First-principles data

Compound & Case & Method & Volume per cation site [Å³] & Average biaxial film stress σ$_{f}$ (compressive negative) [GPa] \\
\hline
polar orthorhombic (Pca21) HfO2 with Al on 6.25% of the cation sites and compensating vacancies on 1.56% of the O sites & clamped to the polar phase's (001) plane at -1% biaxial strain, in its own lowest orientation, one quasi-random Hf30Al2O63 cell & r²SCAN+rVV10 & 32.38 & -4.5 \\